Calculated properties

We ran r²SCAN on Li2 Pt3 in P-3m1 and found that its D_calc is 14.16 g/cm^3, its average nearest-neighbor distance is 2.604 Å, its a is 2.698 Å, its lattice parameter c is 11.14 Å and its average of the 12 shortest interatomic distances from the Li site is 2.664 Å.
When ordered SnZr0.5Ti0.5S2Se2 in C2/m is calculated with r2SCAN+D3(BJ), the D_calc is 4.791 g/cm^3, the average nearest-neighbor distance is 2.551 Å, the a is 12.11 Å, the b is 7.324 Å, the lattice parameter c is 8.687 Å and the β (conventional cell) is 132.4 °.